- BaCaBeSb2 in Cmc21, +0.8% biaxial strain in the (100) plane: DFT-PBEsol (remark: without LO-TO splitting) highest zone-center phonon frequency 361 cm⁻¹